Simulation summary

According to r²SCAN, La2MnC2 [C2/m] has a Fermi-level DOS projected onto La 5d orbitals (per eV per La atom) of 0.35, a Fermi-level DOS projected onto La 4f orbitals (per eV per La atom) of 0.047, a Fermi-level DOS projected onto Mn 3d orbitals (per eV per Mn atom) of 0.59 and a Fermi-level DOS projected onto C 2p orbitals (per eV per C atom) of 0.13. At the r2SCAN+rVV10 level, LaYSbTe [R3m] shows a Fermi-level DOS projected onto La 5d orbitals (per eV per La atom) of 0.67, a Fermi-level DOS projected onto La 4f orbitals (per eV per La atom) of 0.14, a Fermi-level DOS projected onto Y 4d orbitals (per eV per Y atom) of 0.62, a Fermi-level DOS projected onto Sb 5s orbitals (per eV per Sb atom) of 0.003, a Fermi-level DOS projected onto Sb 5p orbitals (per eV per Sb atom) of 0.078 and a Fermi-level DOS projected onto Te 5s orbitals (per eV per Te atom) of 0.003. At the r2SCAN+rVV10 level, monoclinic ordered TiTe1.5Se0.5 [Pm] shows a Fermi-level DOS projected onto Ti 3d orbitals (per eV per Ti atom) of 0.75, a Fermi-level DOS projected onto Te 5s orbitals (per eV per Te atom) of 0.006, a Fermi-level DOS projected onto Te 5p orbitals (per eV per Te atom) of 0.12 and a Fermi-level DOS projected onto Se 4p orbitals (per eV per Se atom) of 0.089. At the r²SCAN level, YPd2GaSi [P4/nmm] shows a Fermi-level DOS projected onto Y 4d orbitals (per eV per Y atom) of 0.79, a Fermi-level DOS projected onto Pd 4d orbitals (per eV per Pd atom) of 0.28, a Fermi-level DOS projected onto Ga 4s orbitals (per eV per Ga atom) of 0.032, a Fermi-level DOS projected onto Ga 4p orbitals (per eV per Ga atom) of 0.46 and a Fermi-level DOS projected onto Si 3p orbitals (per eV per Si atom) of 0.51. At the r²SCAN level, orthorhombic Ag2 Au4 Ga1 [Cmmm] shows a Fermi-level DOS projected onto Ag 4d orbitals (per eV per Ag atom) of 0.046, a Fermi-level DOS projected onto Au 5d orbitals (per eV per Au atom) of 0.098, a Fermi-level DOS projected onto Ga 4s orbitals (per eV per Ga atom) of 0.066 and a Fermi-level DOS projected onto Ga 4p orbitals (per eV per Ga atom) of 0.56. At the r²SCAN level, Ni8Ge2Sb [C2/m] shows a Fermi-level DOS projected onto Ni 3d orbitals (per eV per Ni atom) of 0.68, a Fermi-level DOS projected onto Ge 4s orbitals (per eV per Ge atom) of 0.066, a Fermi-level DOS projected onto Ge 4p orbitals (per eV per Ge atom) of 0.28, a Fermi-level DOS projected onto Sb 5s orbitals (per eV per Sb atom) of 0.064 and a Fermi-level DOS projected onto Sb 5p orbitals (per eV per Sb atom) of 0.27. According to r²SCAN, rhombohedral ordered Mg1.5Zn3.5Au [R-3m] has a Fermi-level DOS projected onto Au 5d orbitals (per eV per Au atom) of 0.036 and a Fermi-level DOS projected onto Zn 3d orbitals (per eV per Zn atom) of 0.005. According to r2SCAN+rVV10, monoclinic Bi1 P1 Te2 Y4 [P2/m] has a Fermi-level DOS projected onto Y 4d orbitals (per eV per Y atom) of 0.69, a Fermi-level DOS projected onto Bi 6s orbitals (per eV per Bi atom) of 0.005, a Fermi-level DOS projected onto Bi 6p orbitals (per eV per Bi atom) of 0.098, a Fermi-level DOS projected onto P 3p orbitals (per eV per P atom) of 0.057, a Fermi-level DOS projected onto Te 5s orbitals (per eV per Te atom) of 0.004 and a Fermi-level DOS projected onto Te 5p orbitals (per eV per Te atom) of 0.088. At the r²SCAN level, monoclinic Ba1 Co1 Ge1 [C2/m] shows a Fermi-level DOS projected onto Ba 5d orbitals (per eV per Ba atom) of 0.19, a Fermi-level DOS projected onto Co 3d orbitals (per eV per Co atom) of 0.57, a Fermi-level DOS projected onto Ge 4s orbitals (per eV per Ge atom) of 0.014 and a Fermi-level DOS projected onto Ge 4p orbitals (per eV per Ge atom) of 0.23. According to r²SCAN, monoclinic Cu2 Sn2 Y1 [P2_1/m] has a Fermi-level DOS projected onto Y 4d orbitals (per eV per Y atom) of 0.49, a Fermi-level DOS projected onto Cu 3d orbitals (per eV per Cu atom) of 0.080, a Fermi-level DOS projected onto Sn 5s orbitals (per eV per Sn atom) of 0.043 and a Fermi-level DOS projected onto Sn 5p orbitals (per eV per Sn atom) of 0.29. At the r²SCAN level, orthorhombic Ce1 Pd2 Sn3 [Pbcm] shows a Fermi-level DOS projected onto Ce 5d orbitals (per eV per Ce atom) of 0.50, a Fermi-level DOS projected onto Ce 4f orbitals (per eV per Ce atom) of 0.35, a Fermi-level DOS projected onto Pd 4d orbitals (per eV per Pd atom) of 0.17, a Fermi-level DOS projected onto Sn 5s orbitals (per eV per Sn atom) of 0.050 and a Fermi-level DOS projected onto Sn 5p orbitals (per eV per Sn atom) of 0.33. At the r²SCAN level, cubic Laves phase LuIr2 shows a Fermi-level DOS projected onto Lu 5d orbitals (per eV per Lu atom) of 0.44, a Fermi-level DOS projected onto Lu 4f orbitals (per eV per Lu atom) of 0.002 and a Fermi-level DOS projected onto Ir 5d orbitals (per eV per Ir atom) of 0.55.